Computed values

We ran DFT-LDA on monoclinic dibismuth trimolybdenum dodecaoxide (Bi₂Mo₃O₁₂) in P2₁/c and found that its energy of formation is -2.06 eV/atom.
When monoclinic titanium trisulfide (TiS₃) in P2₁/m is calculated with rev-vdW-DF2 (remark: without LO-TO splitting), the top optical phonon is 532 cm-1. Experimentally, it has a highest zone-centre phonon of 559 cm⁻¹ (Ag diatomic S-S stretch, Raman).